Within transition-state theory on r2SCAN+rVV10 (no better than guessing on published processes), the initial uptake of tetrakis(tert-butoxo)hafnium after the inhibitor butanal (100 Pa; a layer with a one-molecule gap in each cell wherever it stays) on clean ruthenium (0001) versus OH-terminated amorphous HfO₂ (6.7 OH/nm²) (at 10 Pa precursor) (remark: this method missed its lab check on sticking probabilities; first steps on ideal surfaces, not a film's selectivity; one patch of a glass that a learned potential made; this approach missed its lab check on selectivity; uptake on HfO2 is rough; uptake on Ru(0001) may be too high) is found to have a log10 of the uptake rate ratio of Ru(0001) to HfO₂ at 150 °C of -4.1, a log10 of the uptake rate ratio of Ru(0001) to HfO₂ at 250 °C of -5.2 and a log10 of the uptake rate ratio of Ru(0001) to HfO₂ at 350 °C of -5.8.